First-principles data

KNa₂Au₃SbAs (space group R3m, no. 160) by HSE06 hybrid DFT => max. Γ phonon freq. (computed cell) 224.1 cm⁻¹, energy relative to the composition-weighted average of KNa₂Au₃As₂ and KNa₂Au₃Sb₂ in their R3̄m forms 3.620 meV/atom
GaAlIn2As2PSb (space group Pm) by r2SCAN meta-GGA => max. Γ phonon freq. (computed cell) 387.0 cm⁻¹, energy relative to the composition-weighted average of GaAl₃As₂PSb and GaIn₃As₂PSb in their Pm forms -5.36 meV/atom
LaInTe₂ (space group R3m, no. 160) by GGA-PBEsol => max. Γ phonon freq. (computed cell) 131.9 cm⁻¹
Mg₃BeO₄ (space group Cm, no. 8) by PET-OMAD-S (machine-learned potential) => max. Γ phonon freq. (computed cell) 700.8 cm⁻¹
In₃Pt₂ (space group C2/m, no. 12) by MACE-MPA-0 (machine-learned potential) => max. Γ phonon freq. (computed cell) 173.6 cm⁻¹
ZrNi₃ (space group Fmmm, no. 69) by PET-OMat-S (machine-learned potential) => max. Γ phonon freq. (computed cell) 239.7 cm⁻¹
delafossite InCuO₂ by r2SCAN meta-GGA => max. Γ phonon freq. (computed cell) 669.5 cm⁻¹
AuC₄N₃ (space group Ima2, no. 46) by PET-OMAD-S+D3(BJ) (machine-learned potential) (remark: doubtful: it relaxed to a cell whose proportions differ from the given one's by over 8%) => max. Γ phonon freq. (computed cell) 2306 cm⁻¹
InAl₃As₄ (space group I4̄2m, no. 121) by PBE0 => max. Γ phonon freq. (computed cell) 376.1 cm⁻¹
Zr2IClBr4 (space group Pm) by HSE06+D3(BJ) => max. Γ phonon freq. (computed cell) 301.3 cm⁻¹, energy relative to the composition-weighted average of ZrIBr₂ and ZrClBr₂ in their Ama2 forms 2.941 meV/atom
In₂Ga₂AsP₃ (space group R3m, no. 160) by r2SCAN meta-GGA => max. Γ phonon freq. (computed cell) 468.1 cm⁻¹, energy relative to the composition-weighted average of InGaP₂ and InGaAs₂ in their R3̄m forms 1.390 meV/atom
Ga₃B₂P₅ (space group Imm2, no. 44) by HSE06 hybrid DFT => max. Γ phonon freq. (computed cell) 712.8 cm⁻¹